Calculated properties

otherwise clean Si(001)-(2×1) surface, reaction AsH2* → AsH* + H* (decomposition of an adsorbed fragment; the group's H moves to a surface Si atom that is bonded to its site, and its As atom bonds to a surface Si atom that is bonded to its site) at neighbouring atoms of two dimers in one row (Si-AsH2 and Si-H), 2.36 nm² cell; r2SCAN+rVV10 (remark: a state with two lone dangling bonds may have a lower, spin-polarized form; the reference surface isn't in its lowest form); d(H-Si) of the new bond, product: 1.50 Å; d(As-Si) of the new bond, product: 2.39 Å
a free-standing (001) film of 6 cation layers cut from polar orthorhombic (Pca21) Hf0.5Zr0.5O2, polar axis c, Hf and Zr in alternate planes, with 2 H2O taken up on each face and 1 × (H⁺ taken off on the positive face and H⁺ added on the negative face) per 26 Å² cell; r2SCAN+rVV10 (remark: not checked against measurements; sensitive to the arrangement of H); vacuum level of the positively polarized surface relative to the negatively polarized surface: 0.53 eV
(0001) surface of β-Si3N4 terminated by Cl (6.0 nm⁻²) and NH (6.0 nm⁻²), etch step (*N)2(*NH)SiCl + HF(g) → (*N)2(*NH)SiF + HCl(g) (HF replacing Cl), 1.50 nm² cell; transition-state theory on HSE06-D3(BJ)//r2SCAN+rVV10 with a ωB97M-V cluster correction (remark: r2SCAN+rVV10 missed its lab check on barriers); log₁₀[r(1 Torr, 25 °C)/s⁻¹] for reaction from the gas phase (r per free site): -25.1; log₁₀[r(1 Torr, 250 °C)/s⁻¹] for reaction from the gas phase (r per free site): -13.2; log₁₀[r(1 Torr, 600 °C)/s⁻¹] for reaction from the gas phase (r per free site): -6.8; decadic logarithm of the barrier-crossing rate constant in s⁻¹ from the adsorbed state at 25 °C: -18.5
polar orthorhombic (Pca21) ZrO2 with Al on 3.12% of the cation sites, Gd on 3.12% of the cation sites and compensating vacancies on 1.56% of the O sites, stress-free, one quasi-random Zr30AlGdO63 cell, lowest unconstrained path found for polarization reversal in 32 formula units; DFT-r2SCAN (remark: not checked against measurements); ferroelectric switching barrier: 13.4 meV per formula unit
amorphous HfO2 with 6.7 OH per nm², HfCl4 adsorbed on a full inhibitor layer of trimethoxy(phenyl)silane (bound by SiPh(OMe)3 + H* → SiC8H11O2* + CH4O; 2.5 per nm²), 1.19 nm² cell; transition-state theory on rev-vdW-DF2//r2SCAN+rVV10 (remark: not checked against measurements; one patch of a glass that a learned potential made; with estimated vibrations); activation energy for molecular desorption from the Arrhenius equation at 250 °C: 0.70 eV; log10(k_des/s⁻¹) for molecular desorption at 150 °C: 10.4; log10(k_des/s⁻¹) for molecular desorption at 250 °C: 12.0; log10(k_des/s⁻¹) for molecular desorption at 350 °C: 13.1
dipolar dissociation (DD) channel e⁻ + MgClBr → Br⁻ + [MgCl]⁺ + e⁻ (gas phase); PBE0-D3(BJ)//ωB97X-D3(BJ) (remark: not checked against measurements); reaction threshold energy from thermochemistry at 0 K: 8.57 eV
gaseous HfF(NMe2)3, name: tris(dimethylamido)fluorohafnium; ωB97X-D3(BJ); Hirshfeld partial charge on hafnium: 0.73 e; Hirshfeld partial charge on fluorine: -0.32 e; Hirshfeld partial charge on each N(CH3)2 ligand: -0.14 e
monoclinic As2Se3 (P21/c), H on Se's site, on the 4e site with 2 As neighbours at a mean 2.41 Å; r2SCAN+rVV10 with HSE06 band edges (remark: this method missed its lab check); highest thermodynamically stable charge state: 1 e; lowest stable net charge: -1 e